Calculated properties

[r²SCAN with HSE06 band edges] tetragonal GeSi3 (#115), zinc interstitial, an ordered alloy, with the pure elements as reservoirs (remark: a lower state may be missing; not checked against measurements): defect formation energy E^f for a mid-gap Fermi level = 2.38 eV, lowest-formation-energy charge state at midgap = 1 e
[r²SCAN+rVV10//rev-vdW-DF2] IrI3 on the Al/Ir-terminated (110) surface of IrAl (remark: the same calculation in rev-vdW-DF2 missed its lab check; some starts fell apart, so it may be short-lived): adsorption energy E_ads (negative = bound) = -6.32 eV, formation energy E_f with respect to solid iridium and gaseous HI and H2 = -4.34 eV
[PBE0-D3(BJ)//ωB97X-D3(BJ)] the gas-phase ion-pair formation e⁻ + MoHF → MoH⁺ + F⁻ + e⁻ (remark: not checked against measurements): reaction threshold energy from thermochemistry at 0 K = 9.38 eV
[scalar-relativistic r²SCAN] isolated neutral Li–F diatomic system, lowest electronic state found, the interaction energy over the bare nuclei's repulsion (remark: not checked against measurements): Coulomb screening factor for atoms 0.6 Å apart = 0.0817, Coulomb screening factor for atoms 0.7 Å apart = 0.0591, Coulomb screening factor for atoms 0.8 Å apart = 0.0374, Coulomb screening factor for atoms 0.9 Å apart = 0.0194, Coulomb screening factor for atoms 1 Å apart = 0.00568, Coulomb screening factor for atoms 1.1 Å apart = -0.00432
[r²SCAN+rVV10] h-BN-like GaN with 33.3% In substitution on the cation sublattice, layers constrained to be planar, clamped to the wurtzite phase's (0001) plane at +1% biaxial strain, one quasi-random Ga32In16N48 cell: average Bader charge of Ga = 1.67 e, average Bader charge of In = 1.63 e, average Bader charge of N = -1.66 e
[ωB97M-V/SMD//B3LYP-D4] hydrolysis of Si(OSiH3)2F–OSiH3 (a cluster mimicking SiO2) at the Si–O bond promoted by H3PO4(aq), 3 further explicit waters, etchant at 1 mol/L, associative path (remark: this method missed its lab check; the change with temperature is unreliable): activation free energy at 80 °C (largest rise from the reactants or any earlier minimum) = 79.8 kJ/mol, log10 of the pseudo-first-order Eyring rate constant per bond in s⁻¹ at 80 °C and 1 mol/L etchant = 1.1, activation free energy at 160 °C (largest rise from the reactants or any earlier minimum) = 98.2 kJ/mol, log10 of the pseudo-first-order Eyring rate constant per bond in s⁻¹ at 160 °C and 1 mol/L etchant = 1.1
[r²SCAN-D4//ωB97X-D3(BJ)] reaction CH3CF3(g) + e⁻ → CF3⁻(g) + CH3(g), parent molecule: 1,1,1-trifluoroethane (remark: not checked against measurements): reaction threshold energy from thermochemistry at 0 K = 2.50 eV
[RPBE on rescaled r²SCAN geometries] cubic Al (#225), interstitial B paired with interstitial O, 108-site supercell (remark: not checked against measurements; takes r2SCAN's k-mesh correction, which is too large for this functional; only an order of magnitude, with no vibrational entropy): equilibrium log₁₀[c_pair/(c_1 c_2)] in dilute solution at 100 °C (c_1 and c_2 for unpaired atoms, all concentrations per host atom) = 3.1, equilibrium log₁₀[c_pair/(c_1 c_2)] in dilute solution at 400 °C (c_1 and c_2 for unpaired atoms, all concentrations per host atom) = 2.2